CF5NS2 (P-1), +2% biaxial strain in the (100) plane, other dimensions held / HSE06+D3 (remark: doubtful: two programs disagree under rev-vdW-DF2) / electron band mass: 4.31 m₀
I2Br (No. 5), +1% strain along [100], no Poisson relaxation / r²SCAN+D3(BJ) / electron band mass: 0.79 m₀
AsIn2AlO6 (R3) / r²SCAN-L / electron band mass: 1.40 m₀
CsSrBi (No. 129), at 3 GPa / LDA / electron band mass: 0.16 m₀
Li2Ta2SeTe3 (No. 156), at 2 GPa / HSE06 / electron band mass: 0.40 m₀
BeO (P42/mnm), -2% uniaxial strain along [100] / PBEsol / electron band mass: 0.59 m₀
CdGa4Sb4Se (No. 8) / r²SCAN / electron band mass: 0.03 m₀
TiSnPt2S8 (No. 12), +1.6% strain along [001], no Poisson relaxation / PBEsol / electron band mass: 0.37 m₀
ZrPt2S6 (C2/m) / TASK / electron band mass: 1.31 m₀
silicon diselenide (No. 72), +1.5% [100] uniaxial strain / r²SCAN+D3(BJ) (remark: doubtful: it relaxed to a cell whose proportions differ from the given one's by over 8%) / electron band mass: 0.67 m₀
CaNiF6 (R-3) / SCAN+rVV10 / electron band mass: 4.49 m₀
magnesium metasilicate (No. 14), under biaxial strain of +2% in the (100) plane / PBEsol / electron band mass: 0.42 m₀
Cd2GeSiN4 (No. 121) / r²SCAN / electron band mass: 0.17 m₀
C10H6O6 (No. 15) / r²SCAN+rVV10 / electron band mass: 3.34 m₀
PtZr2S3Se3 (R3) / LDA / electron band mass: 0.66 m₀
LuAgS2 (No. 109), at 6 GPa / r²SCAN / electron band mass: 0.58 m₀
Mg2HgS2Te (No. 8) / WC / electron band mass: 0.16 m₀
potassium hexafluorostannate(IV) (No. 225) / SCAN / electron band mass: 0.70 m₀
C2H8ClN5O (No. 2), -4.5% [001] uniaxial strain / r²SCAN+D3(BJ) (remark: doubtful) / electron band mass: 4.04 m₀
Mg5SeTe4 (No. 82) / GLLB-SC / electron band mass: 0.21 m₀
ZnLuAlTe4 (I-4) / LDA / electron band mass: 0.39 m₀
Sn2PtSe6 (No. 164) / BEEF-vdW (remark: doubtful: the gap is so narrow that the bands may be inverted) / electron band mass: 0.41 m₀
RaP2O6 (No. 162) / r²SCAN / electron band mass: 0.51 m₀
MgCdHg4Se2Te4 (No. 5) / r²SCAN+rVV10 (remark: doubtful) / electron band mass: 0.38 m₀